{"formula": "EtCp-covered Rh(111) surface (1.9 ligands/nm²) with one H adatom added", "case": "simulation cell of 1.57 nm² in the surface plane", "xc": "rev-vdW-DF2", "remark": "this method missed its lab check on clean surfaces; the clean surface's cell may differ in width", "weakening of adsorption relative to the clean surface (positive if weaker) [eV]": 0.03}
{"formula": "H2 on O-precovered Mo(321) (10.8 O/nm²)", "case": "simulation cell of 1.11 nm² in the surface plane", "xc": "rev-vdW-DF2", "remark": "this method missed its lab check on clean surfaces; it may split as it lands; it binds differently on the clean surface", "weakening of adsorption relative to the clean surface (positive if weaker) [eV]": 0.08}
{"formula": "NH3(ads) on Ru(0001) with an initial acetylacetonate coverage of 1.9 per nm²", "case": "1.59 nm² cell, acac: acetylacetonate", "xc": "rev-vdW-DF2", "remark": "this method missed its lab check on clean surfaces; the clean surface's cell may differ in width", "weakening of adsorption relative to the clean surface (positive if weaker) [eV]": -0.43}
{"formula": "Ir(EtCp)(cod) adsorbed on Ir(111) precovered with 0.6 (EtCp) per nm²", "case": "1.61 nm² cell, cod: 1,5-cyclooctadiene", "xc": "RPBE//rev-vdW-DF2", "remark": "the same calculation in rev-vdW-DF2 missed its lab check on clean surfaces; it binds differently on the clean surface", "weakening of adsorption relative to the clean surface (positive if weaker) [eV]": 0.45}
{"formula": "CO2 on Al/Ni-terminated NiAl(110) in the presence of preadsorbed CO (8.5 × 10¹⁴ cm⁻²)", "case": "simulation cell of 0.94 nm² in the surface plane", "xc": "optB88-vdW//rev-vdW-DF2", "remark": "the same calculation in rev-vdW-DF2 missed its lab check on clean surfaces; it binds differently on the clean surface", "weakening of adsorption relative to the clean surface (positive if weaker) [eV]": 0.46}